At the DFT-PBE level, V12Ga in I4/m shows a theoretical band gap of 0.00 eV. According to r2SCAN+rVV10, Li2PdSb2 in P21/c has a volume of 21.3 Å³ per atom. At the DFT-HSE06 level, NaLuHg2F6 in Cmcm shows a theoretical band gap of 2.79 eV. At the DFT-r2SCAN level, Cu2Sb-type MnZnSb in P4/nmm shows a density of 7.28 g/cm³, a cohesive energy of 2.42 eV/atom and a states at Fermi level of 0.418 per eV per atom. Experimentally, it has a density of 7.11 g/cm³ (ZrSiSe type, refined occupancies Mn 0.889, Zn 0.942, X-ray diffraction).